Calculations on the gas-phase protolysis Ti(NH2)I3 + NH3 → Ti(NH2)2I2 + HI with ωB97X-D3(BJ) yield a Ti–I interatomic distance for the bond that reacts in the first reactant of 2.53 Å, a first-reactant Mayer bond order for the Ti–I bond that undergoes reaction of 1.20, a Hirshfeld partial charge on the Ti atom of the first reactant of 0.29 e, an internuclear distance of the reacting H–N bond in the second reactant of 1.01 Å and a Mayer's bond order for the reacting hydrogen-nitrogen bond in the second-listed reactant of 1.00.
Calculations on the polar Pca2₁ phase of ZrO2 with 6.25 cat.% Y and H on 3.12% of anion sites (stress-free, one Zr30Y2O62H2 SQS, monodomain, 1 = long axis, 3 = polarization direction with fluorite as the nonpolar reference) with DFT (LDA) (remark: not checked against measurements) yield a piezoelectric modulus e33 of -1.68 C/m2, a piezoelectric modulus e31 of -0.97 C/m2, a piezoelectric modulus e32 of -1.63 C/m2, a piezoelectric modulus e15 of -0.12 C/m2 and a piezoelectric modulus e24 of 0.73 C/m2.
With DFT-r2SCAN, we obtain for Ir migration by the interstitial mechanism in Hf (P63/mmc) a μ(Ir) at the transition state of 0 μ_B, a relaxation volume at the saddle point of 21.2 Å3 and a d_min(Ir-Hf) at the TS of 2.41 Å.
Calculations on the band of the bend of CH bonded to two C and Ir (the 4th highest in wavenumber of 8 such; one mode per cell) at the reacting site after the step O-H* + Ir(EtCp)(cod) → O-Ir(cod)* + EtCpH (cod = 1,5-cyclooctadiene) on hydroxylated α-cristobalite SiO2(101) (single silanols, 4.9 OH/nm²) (cell area 1.6 nm²) with DFT-PBEsol (remark: such values missed their lab check in r2SCAN+rVV10; another conformer than in r2SCAN+rVV10; the product may have lower forms) yield a vibrational frequency in the harmonic approximation of 990 cm-1.
With collision theory for hard spheres 5 Å across, we obtain for the homogeneous gas reaction in which TaH2(CH3)Cl2 and BH3 swap ligands to yield TaH3Cl2 and BH2CH3 (remark: not checked against measurements; no saddle was found, and the real rate may be far lower; the pair may be trapped as a complex) an upper-bound log₁₀[k∞(100 °C)/(cm³ molec⁻¹ s⁻¹)] of -9.2, an upper-bound log₁₀[k∞(200 °C)/(cm³ molec⁻¹ s⁻¹)] of -9.2, an upper-bound log₁₀[k∞(300 °C)/(cm³ molec⁻¹ s⁻¹)] of -9.1 and an upper-bound log₁₀[k∞(400 °C)/(cm³ molec⁻¹ s⁻¹)] of -9.1.
Calculations on the reaction Sn(tfac)2* + F* + Htfac(g) → Sn(tfac)3* + HF(g) (tfac = trifluoroacetylacetonate) at a top Sn atom (originally bonded to 5 O and 1 F) on fluorinated rutile SnO2(110) (9.3 F/nm²) (1.29 nm² surface cell) with ωB97M-V//r2SCAN+rVV10 (remark: not checked against measurements; a state may be metastable; crowded by its periodic images; sensitive to the slab's thickness) yield an energy of reaction for ligand uptake of -0.16 eV.
With ωB97M-V//ωB97X-D3(BJ), we obtain for the gas-phase ion-pair formation e⁻ + PH(NEt2)2 → P(NEt2)2⁺ + H⁻ + e⁻ (remark: not checked against measurements) a thermochemical onset at 0 K of 7.65 eV.
Calculations on an O atom (bonded to 2 In, 1 Ga and 1 Zn; 2.64 Å from the defect) at an O vacancy holding one H (charge +1; as H on metal; the missing O was bonded to 2 In and 1 Ga; nearest metals In at 2.1 Å, In at 2.3 Å, Ga at 2.7 Å, Zn at 3.0 Å and Ga at 3.2 Å) in amorphous In-Ga-Zn oxide (In:Ga:Zn = 2:1:3) with HSE06 on r2SCAN geometries (remark: such values missed their lab check; a learned potential made the glass; includes a lasting rearrangement of the glass) yield a ¹⁷O NMR quadrupolar coupling parameter C_Q of -3.39 MHz.
With DFT-r2SCAN, we obtain for an In atom (bonded to 6 O; 3.48 Å from the defect) at an O vacancy holding two H (charge 0; as two H on metals; the missing O was bonded to 4 In; nearest metals In at 2.1 Å, In at 2.2 Å, In at 2.4 Å, In at 2.9 Å and In at 3.9 Å) in a-In2O3 (remark: not checked against measurements; a learned potential made the glass; with the core hole its sign may differ) an initial-state indium 1s core-electron binding energy minus its mean value in the film without defects of -0.41 eV and an initial-state contribution to the In 1s binding energy shift, referenced to the same atom with no defect present of 0.08 eV.
Calculations on polar orthorhombic ZrO2 (space group 29) with cation-site Ca at 6.25% and compensating O vacancies on 3.12% of the O sublattice ((001) layer under equibiaxial strain of +2%, one Zr30Ca2O62 special quasi-random cell, domain-wall-free switching through Pbcm with oxygen displaced across the cation layers) with r2SCAN+rVV10 (remark: this method missed its lab check; the polar phase is strongly distorted; real films switch at far lower fields) yield a homogeneous-switching coercive field from the path's steepest slope, forward of 15.0 MV/cm and an intrinsic Ec from the steepest slope of the path (backward) of 16.9 MV/cm.
Calculations on a nearest-neighbor Sc_Zr–Nb_Zr pair in baddeleyite (ZrO2) (charge 0, atom: O with 1 Nb at 1.88 Å, 1 Sc at 2.17 Å and 1 Zr at 2.22 Å, 1.9 Å from the defect) with PBEsol ΔSCF on r2SCAN geometries (remark: such values missed their lab check) yield an oxygen 1s core-electron binding energy minus its value at the same site in the defect-free lattice of 0.35 eV and an O 1s XPS chemical shift vs. the mean of all oxygen sites in the defect-free crystal of 0.13 eV.
Calculations on RuOF4* → RuF4* + O* on Ru(0001) precovered with 15.7 Zn/nm² (surface cell area 1.02 nm²) with rev-vdW-DF2 (remark: this method missed its lab check on clean surfaces' barriers; the barrier may be far too high, as the path may not begin at the reactant's lowest pose) yield a TS energy vs. gas-phase reactant of -2.36 eV.